First-principles data

hafnium zirconate (HfZrO4) in P-1, Sr_Zr defect, chemically ordered alloy; DD-RSH-CAM (remark: this charge state isn't settled); distance from the Sr atom to its nearest neighbour, O (charge +2): 2.25 Å; displacement of the Sr atom from the lattice site (charge +2): 0.13 Å
bare Pt(111), ordered monolayer of the phosphonic acid C12H11O3P (R-PO(OH)2 → RPO3H* + ½ H2, R = biphenyl-4-yl); rev-vdW-DF2 (remark: this kind of calculation missed its lab check; at one density or more, includes a rearrangement of the surface); packing density with the lowest energy per molecule (out of 3.75, 4.28 and 5): 3.75 molecules/nm²
gas-phase abstraction SiH(N(CH3)2)3 + O → SiH(N(CH2)(CH3))(N(CH3)2)2 + OH; r2SCAN-D4//ωB97X-D3(BJ); reaction enthalpy at 298 K: -72.9 kJ/mol
In-Ga-Zn oxide (amorphous, 1:3:6 metal atomic ratio), O atom (neighbours Zn at 1.93 Å (which has 2 O), Zn at 1.95 Å (4 O), Zn at 1.98 Å (4 O), Zn at 2.04 Å (4 O); 2.88 Å from the defect) at an O vacancy holding one H (charge -1; as H on metal; the missing O was bonded to 1 Ga and 3 Zn; nearest metals Zn at 1.5 Å, Ga at 1.7 Å, Zn at 2.0 Å, Zn at 2.3 Å and Ga at 3.4 Å); r2SCAN ΔSCF (remark: not checked against measurements; a learned potential made the glass; metals trap two of the electrons, and in HSE06 such forms are almost never as stable as charge +1; without the cell's charged background, about 0.2 eV higher per unit of positive charge); core-level O 1s binding-energy shift (relative to its element's mean in the defect-free film): -0.92 eV
α-cristobalite SiO2(101) surface with 4.9 single silanol groups/nm², reaction O-SiHCl2* + H2 → O-SiH2Cl* + HCl (co-reactant's ligand exchange; following O-H* + SiHCl3 → O-SiHCl2* + HCl; the grafted Si is bonded to one O of the surface), lateral cell size 1.63 nm²; transition-state theory on HSE06-D3(BJ)//r2SCAN+rVV10 with a ωB97M-V cluster correction (remark: r2SCAN+rVV10 missed its lab check on barriers); log10 of the rate of crossing the barrier in s⁻¹ (from the gas at 1 Torr, per free site, 100 °C): -25.6; log10 of the rate of crossing the barrier in s⁻¹ (from the gas at 1 Torr, per free site, 200 °C): -19.3; log10 of the rate of crossing the barrier in s⁻¹ (from the gas at 1 Torr, per free site, 300 °C): -15.2; log10 of the rate of crossing the barrier in s⁻¹ (from the gas at 1 Torr, per free site, 400 °C): -12.3
Cl-doped cubic SrTiO3 (Pm-3m) with 1.23% of the O sites substituted (6.2×10²⁰ cm⁻³), neutral dopants in a periodic supercell, undoped r2SCAN lattice parameters, without SOC; TASK on r2SCAN geometries (remark: the same calculation in HSE06 missed its lab check; forms that distort the whole host were lower); optical effective mass (undoped host with as many electrons in rigid bands): 0.748 m_e; unscreened plasma energy (undoped host with as many electrons in rigid bands): 1.07 eV
Au/Rh(111) (single adatom, B step, triangular microfacet); transition-state theory on r2SCAN+rVV10 with PBEsol's prefactor (remark: this method missed its lab check on barriers; the slab's magnetism may be an artefact; the prefactor is assumed, and may be tenfold off); rate per path of descending the step by exchange (25 °C): 3.0 s⁻¹; rate per path of descending the step by exchange (100 °C): 650 s⁻¹; rate per path of descending the step by exchange (250 °C): 290000 s⁻¹; rate per path of descending the step by exchange (400 °C): 8.6e+06 s⁻¹
otherwise H-terminated Si(110), reaction I* + H* → HI(g) (recombinative desorption) at two bonded surface atoms (Si-I and Ge-H), lateral cell size 1.25 nm²; HSE06-D3(BJ)//r2SCAN+rVV10 with a ωB97M-V cluster correction (remark: r2SCAN+rVV10 missed its lab check on barriers; the saddle may be that of another motion); activation barrier: 2.69 eV; reverse barrier (from the adsorbed products): -0.01 eV; overall barrier (largest rise from any state to a later one, desorption included): 2.86 eV
12-formula-unit rutile TiO2 cell containing 3 B in place of Ti and 1 more in interstitial positions, lowest-energy configuration found, zero stress, space group P1; r2SCAN+rVV10 (remark: not checked against measurements; the rutile cell is partly reconstructed; the rutile cell can't hold a distortion that may lower it); share of O in the valence band edge: 0.97; share of Ti in the conduction band edge: 0.94; share of O in the conduction band edge: 0.06
the reaction SiH3N(C(CH3)(NCH(CH3)2))(CH(CH3)2)* → SiH2N(C(CH3)(NCH(CH3)2))(CH(CH3)2)* + H* on Ni/Si-terminated NiSi(010) (axes b < a < c); r2SCAN+rVV10//rev-vdW-DF2 (remark: the same calculation in rev-vdW-DF2 missed its lab check); energy of the transition state relative to the gas-phase reactant: -2.65 eV
β-Si3N4(0001) terminated with 6.0 NH2 and 6.0 NH groups per nm², reaction Ni(CO)4 → Ni(CO)3* + CO (neutral ligand's displacement), lateral cell area of 1.50 nm²; HSE06-D3(BJ)//r2SCAN+rVV10 (remark: not checked against measurements); activation barrier (from the adsorbed state): 0.99 eV; transition-state energy (relative to the separated reactants): 0.54 eV; reverse barrier (from the adsorbed products): 0.35 eV; overall barrier (largest rise from any state to a later one, desorption included): 0.99 eV
2H-molybdenum(IV) telluride, Rh_Mo defect; r2SCAN+rVV10 with HSE06 band edges (remark: such peaks were too low in GaN); emission peak if radiative (electron capture at charge +1): 0.61 eV
HCl_ads + O_ads -> OH_ads + Cl_ads on Ti5Si3(0001) (mixed Si/Ti-terminated); harmonic transition-state theory on r2SCAN+rVV10//rev-vdW-DF2 (remark: the same calculation in rev-vdW-DF2 missed its lab check on barriers; run without spin, with rev-vdW-DF2's change with spin added; the program warned about an electronic state); log10 of the backward rate constant in s⁻¹ (300 °C, per site at unit coverages): 0.1
α-aluminum(III) oxide in R-3c, nearest-neighbor N_O–V_O pair, total magnetization (μB): 1 for q = 0, 0 for q = -1; DFT-r2SCAN (remark: such barriers missed their lab check, and real ones can be far lower); classical capture barrier from the configuration-coordinate curves (electron capture at charge 0): 0.56 eV; Marcus capture barrier (electron capture at charge 0): 0.43 eV; classical capture barrier from the configuration-coordinate curves (hole capture at charge -1): 1.07 eV; Marcus capture barrier (hole capture at charge -1): 0.88 eV
gaseous Cu(nacnac)(NCMe), name: (acetonitrile)(N,N'-dimethyl-2,4-pentanediiminato)copper; G0W0@ωB97X-D3(BJ)//ωB97X-D3(BJ) (remark: not checked against measurements); binding energy of occupied level 7 (counted from the highest, with levels of like energy grouped): 10.6 eV; binding energy of occupied level 8 (counted from the highest, with levels of like energy grouped): 10.9 eV; binding energy of occupied level 9 (counted from the highest, with levels of like energy grouped): 11.2 eV; binding energy of occupied level 10 (counted from the highest, with levels of like energy grouped): 12.3 eV; binding energy of occupied level 11 (counted from the highest, with levels of like energy grouped): 12.5 eV; binding energy of occupied level 12 (counted from the highest, with levels of like energy grouped): 12.6 eV
vacuum-separated HfO2 (001) slab containing 6 cation planes and constructed from the antipolar orthorhombic structure (space group Pbca), orientation indexed to a 10.0 × 5.2 × 5.0 Å cell, clean slab, 1 substitutional La at Hf sites with 1 interstitial H in each 52 Å² lateral cell, dopants in cation layer 1 from the surface; r2SCAN+rVV10 (remark: not checked against measurements); mean change on doping in the bond vectors of cation layer 1 (counted from the face near the dopants): 0.24 Å; mean change on doping in the bond vectors of cation layer 2 (counted from the face near the dopants): 0.06 Å; mean change on doping in the bond vectors of cation layer 3 (counted from the face near the dopants): 0.02 Å; mean change on doping in the bond vectors of cation layer 4 (counted from the face near the dopants): 0.01 Å; mean change on doping in the bond vectors of cation layer 5 (counted from the face near the dopants): 0.00 Å; mean change on doping in the bond vectors of cation layer 6 (counted from the face near the dopants): 0.00 Å
boron nitride (BN) in F-43m, lattice N atom given an initial recoil energy, single 29.7 eV recoil event in a 184-atom cell at 0 K, 4-fold B coordination, launched ~3° from [110] and 33° from the vector to a bonded neighbour, initial line of flight passing 0.1 Å from the N atom 2.5 Å ahead; RPBE on r2SCAN geometries (remark: not checked against measurements); potential energy over the perfect crystal's (at the trajectory's highest frame): 23.36 eV
uncovered (0001) face of cobalt, C atom (bonded to H, 2 C and Mo; C-C 1.40 to 1.42 Å, C-Mo 2.35 Å; one of 6 alike) of intact adsorbed Mo(C6H6)2, adsorption density 1.19 nm⁻²; RPBE ΔSCF on r2SCAN+rVV10 geometries (remark: its lab check passed, but had no case like this; partly dissociated, with a bond stretched by over 18%); core-level C 1s binding energy (from the Fermi level, calibrated to one measured line): 284.65 eV
zinc-blende indium monophosphide in F-43m, nearest-neighbor P_In–Sn_In pair, charge +1, atom: P with 3 P at 2.24 Å, part of the defect; DFT-r2SCAN; Bader charge of P (ground state): 0.00 e; change in the Bader charge of P (from the perfect crystal): 0.82 e
Al1 Sc1 in Pm-3m, nickel impurity atoms dissolved, chemical-potential range limited by precipitation of the pure elements or by vacancies forming spontaneously, without other compounds as competing phases; RPBE on r2SCAN geometries (remark: the same calculation in r2SCAN missed its lab check; may not be converged with the cell's size; this route is in doubt); equilibrium activation energy of diffusion by Sc vacancies, from its most stable site (Sc-rich): 3.46 eV; equilibrium activation energy of diffusion by Sc vacancies, from its most stable site (Al-rich): 1.65 eV
elemental lead (Pb) in Fm-3m, (111) cleavage, fracture between adjacent planes of atoms initially 2.88 Å apart; DFT-r2SCAN; traction (at a rigid opening of 1.05 Å): 3.28 GPa; traction (at a rigid opening of 1.4 Å): 2.46 GPa; traction (at a rigid opening of 1.9 Å): 1.52 GPa; traction (at a rigid opening of 2.6 Å): 0.73 GPa; traction (at a rigid opening of 3.6 Å): 0.22 GPa
the gas-phase protolysis ZrF3I + HI → ZrF2I2 + HF; ωB97X-D3(BJ); reaction entropy at 298 K and 1 bar: -3.8 J/(mol K); zero-point contribution to the reaction enthalpy: 6.8 kJ/mol
nitrogen vacancy (V_N) in the vicinity of the HfO2/GaN(0001) interface, 1.5 Å from the HfO2/Ga-face GaN(0001) interface (interface 1), on the GaN side; HISS (remark: one site in one model; a metastable level in HSE06; the same calculation in HSE06 missed its lab check); transition level above valence band of GaN (0/-1): 3.17 eV
In-Ga-Zn oxide (amorphous, 1:4:1 metal atomic ratio), O atom (bonded to 1 In and 2 Ga at 1.83 to 2.44 Å), pristine, quenched model 4; DFT-r2SCAN (remark: such values missed their lab check; a learned potential made the glass); quadrupole coupling C_Q of ¹⁷O: 5.86 MHz; field-gradient asymmetry η: 0.34